compound; symmetry; system; functional; remark; result
baddeleyite-type hafnium(IV) oxide; -; N interstitial complexed with the H interstitial, charge -1, spin 1/2, about C1 symmetry, nucleus: O with 3 Hf at 2.03 to 2.06 Å, 4.36 Å from the atom with the most spin; PBEsol on HSE06 geometries; this charge is never the stable one; "¹⁷O A_iso -9.89 MHz; axial component of the ¹⁷O hyperfine tensor, (A∥ − A_iso)/2 -5.11 MHz; ¹⁷O quadrupole coupling constant -0.88 MHz; Voronoi spin population of the atom 0.031 electrons"
AlHMe2 adsorbed on bare α-Al2O3(0001); -; coverage 0.73 per nm², reacted: split into AlCH3 (on O), H (on Al) and CH3 (on Al), 1 Al-H and 1 Al-C bonds opened; HSE06-D3//r2SCAN+rVV10; "not checked against measurements; counts from the monomer, though the vapour can be largely dimers"; reactive chemisorption energy, gas-phase reference (negative = exothermic) -4.56 eV
anatase (titanium(IV) oxide); -; H interstitial complexed with Al replacing Ti, C1-symmetric defect with net charge 0; PBEsol at r2SCAN's lattice; -; "H–O bond length at the defect 0.990 Å; H...O separation between the hydrogen of the defect and the closest acceptor it points towards 2.075 Å; average distance between the defect Al atom and 5 neighboring O atoms 1.902 Å"
amorphous In-Ga oxide (In:Ga = 3:1); -; Ga atom (bonded to 4 O at 1.82 to 1.92 Å), defect-free, quenched sample 1; r2SCAN; "such values missed their lab check; a learned potential made the glass"; "⁷¹Ga C_Q 17.6 MHz; asymmetry parameter of the nuclear quadrupole interaction 0.64"
[PtCl₃(OH)₃]²⁻ dianion in the aqueous phase; -; octahedrally coordinated, singlet spin state; B3LYP-D4/C-PCM with no outer waters; -; "platinum–chlorine bond length 2.385 Å; bond length R(Pt–OH) 2.015 Å"
conversion of Al(CH₃CH(CH₂)CH₃)2* and TiI₄* to Al(CH₃CH(CH₂)CH₃)2I* and TiI₃* on aluminum-terminated γ-TiAl(110); -; -; rev-vdW-DF2; "this method puts whole depositions too far uphill; an adsorbed state has a lower form, perhaps behind a barrier"; energy of reaction with all species adsorbed separately -1.41 eV
the gas-phase ligand exchange TiCl4 + Al(C2H5)3 → Ti(C2H5)Cl3 + Al(C2H5)2Cl; -; -; transition-state theory with Eckart tunneling on ωB97M-V//ωB97X-D3(BJ); "not checked against measurements; overstated, as the saddle lies below the reactants"; "common logarithm of the limiting high-pressure reaction probability per collision at 100 °C -3.7; common logarithm of the limiting high-pressure reaction probability per collision at 200 °C -4.2; common logarithm of the limiting high-pressure reaction probability per collision at 300 °C -4.5; common logarithm of the limiting high-pressure reaction probability per collision at 400 °C -4.7"
PO₂⁻ + H dissociation channel of electron attachment to an isolated PO₂H molecule; -; -; B2GP-PLYP-D3(BJ)//ωB97X-D3(BJ); not checked against measurements; 0 K thermochemical limit for the reaction 0.03 eV
first intermediate in the aqueous cleavage of the Si-O bond of Si(OH)F2-OSiH3 (a cluster model of SiO2) by H3PO4 with H3O⁺; -; "3 further explicit waters, etchant at 1 mol/L, its parts already together, associative path; at this point: adduct"; B3LYP-D4/C-PCM; -; interatomic distance r(Si-O) for the bond to the departing group 1.661 Å
hexagonal gallium mononitride; -; F interstitial complexed with P replacing N, charge-state-specific ground-state geometry; HSE06; not checked against measurements; "relaxation volume in charge state -1 with the Fermi level at the valence band maximum 22.3 Å3; V_rel (q = -1, E_F = CBM) 16.2 Å3; gradient of formation energy against tensile biaxial strain, (001) plane, charge -1, p-type limit (E_F at VBM) -382 meV/%; minimum ∂E_form/∂ε over orientations, uniaxial tension along [100] with lateral relaxation, charge state -1, Fermi level at E_v -137 meV/%; strain coefficient of the formation energy (tension positive) for uniaxial loading along [100] with free lateral relaxation, most positive over orientations, charge -1, Fermi level at E_V -115 meV/%"
gas-phase reaction Ru(C2H5)Cp(CO)2 → RuHCp(CO)2 + C2H4; -; -; transition-state theory on CCSD(T)//PBE0-D3(BJ) with Lindemann falloff; "the same calculation in ωB97M-V missed its lab check on main-group rates; a bond opens before this saddle, over an unknown barrier"; lg(k_upper / s⁻¹) at 300 °C, 100 Pa of N₂ -4.9
aluminium; Fm3̄m; randomly placed interstitial N atoms, 2.9 defects per 100 lattice sites, static lattice, directionally averaged; r2SCAN + Kubo-Greenwood on PBEsol geometries; not checked against measurements; "electrical resistivity in the T → 0 limit 10.9 micro-ohm cm; residual resistivity per unit defect concentration 3.8 μΩ cm per % of sites"
CH3CH(CH3)OH adsorbed on Ni(111); -; -; r2SCAN+rVV10//rev-vdW-DF2; the same calculation in rev-vdW-DF2 missed its lab check on binding energies; "G_ads (harmonic), 10 Pa, 200 °C 0.33 eV; G_ads (harmonic), 10 Pa, 300 °C 0.58 eV; G_ads (harmonic), 10 Pa, 400 °C 0.82 eV"
clean (110) surface of tungsten; -; reaction Ru(EtCp)(NC4H4) → Ru(EtCp)* + NC4H4* (Ru(EtCp)(NC4H4) = (ethylcyclopentadienyl)(pyrrolyl)ruthenium), lateral cell area 1.13 nm², under 10 Pa of gas; transition-state theory on r2SCAN+rVV10; "this method missed its lab check on sticking probabilities; a higher saddle may lie on the way; crowded by its periodic images; the adsorbed molecule has a nearly broken bond"; "log10 of the forward prefactor in s⁻¹ at 250 °C, with the adsorbed state as the initial state 13.2; log10 of the surface reaction rate constant relative to the adsorbed state, k in s⁻¹, T = 250 °C -0.2"
a-AlN; -; reaction Al-N + HBr → Al-Br + H-N of one molecule with one Al-N bond, for one 1.86 Å bond chosen for a low-energy transition state, attacked Al bonded to 4 N, leaving N bonded to 4 Al at 86°, 107° and 162° to that bond; r2SCAN on r2SCAN+rVV10 geometries; "the same calculation in r2SCAN+rVV10 missed its lab check on reaction energies; a learned potential made the glass; other bonds change too; the search is unsure in glasses with a metal; the molecule falls apart with no barrier; the attacked bond doesn't fully break"; ΔE_rxn (vs. free molecule + empty glass, negative = favourable) 0.55 eV
amorphous In-Ga-Zn oxide (In:Ga:Zn = 1:2:1); -; Zn atom (bonded to 5 O at 1.86 to 2.31 Å), defect-free, quenched sample 1; HSE06 on r2SCAN geometries; "such values missed their lab check; a learned potential made the glass"; ⁶⁷Zn quadrupole coupling C_Q (eQV_zz/h) -28.5 MHz